First-principles data

Q: What does PBEsol give for Pb7Se3Te4 (#166) (ordered, space group R-3m, 43% unlike pairs) (remark: doubtful)?
A: The harmonic mean of the directional hole effective masses is 0.105 m_0.

Task: estimate the HSE06 result for Mg2SrUO6 (#148).
Answer: calculated E_g 4.08 eV

Q: What does r2SCAN give for Pb2Mg4SSe5 (#156) (keeping the Pb2Cd4SSe5 lattice)?
A: The harmonic mean of the directional hole effective masses is 1.381 m_0.

Q: What does PBEsol give for FeB2 (P6/mmm)?
A: The DOS near E_F (about ±0.4 eV) is 0.655 states/eV per atom, the spin polarization ratio near the Fermi energy is -37.98 % and the maximum atom-resolved spin moment is 0.598 Bohr magnetons.

Task: estimate the HSEsol result for Ag3PSe4 (#215) (keeping the Ag3PS4 lattice).
Answer: calculated E_g 0.00 eV

Task: estimate the r2SCAN result for ZnTl3AsSe4 (#1) (ε_biax = +1% in the (001) plane).
Answer: E(ε) − E(0) 0.898 meV per atom and avg. in-plane stress (+ = tension) 0.522 GPa

Task: estimate the HSE06 result for Pt5Sn2 (P4/mmm).
Answer: formation energy from the elements -0.53 eV atom⁻¹

Task: estimate the SevenNet-l3i5 (machine-learned potential) result for MnGaGe (#129) (ε_biax = -2% in the (001) plane).
Answer: average volume per atom 14.9 Å^3/atom

Q: What does Stillinger-Weber (force field) give for Hg2Zn3Te5 (I-4m2)?
A: The average volume per atom is 30.4 Å^3/atom.

Q: What does HSE06+D3 give for PbH3F (#62)?
A: The calculated direct gap E_g,dir is 5.726 eV and the harmonic mean of the directional hole effective masses is 1.655 m_0.

Task: estimate the optB86b-vdW result for MgSc4Ag2Zn (#166).
Answer: DOS near E_F (about ±0.2 eV) 1.078 states/eV per atom

Q: What does r2SCAN give for TiMnIrPd (#131)?
A: The compression modulus is 194 GPa.

Task: estimate the BLYP result for MgLaIrGe2 (#119) ([001] axis strained by +3.6%, remaining dimensions unchanged).
Answer: DOS near E_F (about ±0.2 eV) 0.556 states/eV per atom, E(ε) − E(0) 10.44 meV per atom and stress along the uniaxial loading direction (positive for tension) 3.865 GPa

Q: What does AM05 give for VRuFePt (#47) (remark: doubtful)?
A: The DOS near E_F (about ±0.2 eV) is 0.895 states/eV per atom, the mean magnitude of the group velocity on the Fermi surface is 3.328 10⁵ m/s, the spin polarization ratio near the Fermi energy is -12.43 % and the maximum atom-resolved spin moment is 2.391 Bohr magnetons.

Task: estimate the PET-OMAD-S (machine-learned potential) result for Ga6AlAsSb6 (R3m) (-2% biaxial strain in the (0001) plane).
Answer: E(ε) − E(0) 7.780 meV per atom and avg. in-plane stress (+ = tension) -2.311 GPa

Task: estimate the PBEsol result for RbKTiCl6 (I-4).
Answer: formation energy from the elements -1.88 eV atom⁻¹